Compound  Space group  Case  Method  Remark  Result
intermetallic FeIn12  Im-3, No. 204  -  GGA-PBEsol  -  N(E) within ~0.4 eV of EF 0.525 states/eV per atom; spin polarization near the Fermi level -19.83 %; largest on-site spin moment 2.441 μB
CdZn5Se4Te2  P31m, No. 157  -1.6% (0001) biaxial strain  HSE  -  theoretical energy band gap 1.90 eV
intermetallic Ru4CoAu4  I4/mmm, No. 139  -3.6% (100) biaxial strain  HISS  doubtful: this method may have relaxed the cell to another structure than the given one  N(E) within ~0.2 eV of EF 0.402 states/eV per atom; spin polarization near the Fermi level -19.54 %; largest on-site spin moment 2.557 μB; strain energy Es 15.38 meV/atom; mean in-plane stress (negative in compression) -5.412 GPa
Ru2PtAl3  P4/mmm  -  DFT-LDA  -  N(E) within ~0.2 eV of EF 0.479 states/eV per atom
Ta4SnC2Se  P-6m2, No. 187  uniaxial [1-100] strain of +3%  GGA-PBEsol  doubtful  strain energy Es 8.028 meV/atom
intermetallic FeNi4Cu3  P4/mmm, No. 123  -  GGA-PBEsol  -  mean atomic volume 10.8 Å³ per atom
Cu2ZnPbS2Se2  Fmm2, No. 42  -  PET-MAD-S 1.6 (machine-learned potential)  -  mean atomic volume 22.3 Å³ per atom
AsSCl  P-1, No. 2  -  rVV10  -  average electron effective mass 0.56 m_0